BN (F-43m), Ti on B's site, charge 0, spin 1/2, about D2d symmetry, nucleus: Ti with 4 N at 1.85 Å, part of the defect and with the most spin; PBEsol on HSE06 geometries (remark: transition-metal guests' couplings missed their lab check; the orbital term is left out, and may be large); axial ⁴⁷Ti hyperfine coupling b (A∥ = a + 2b): 14.2 MHz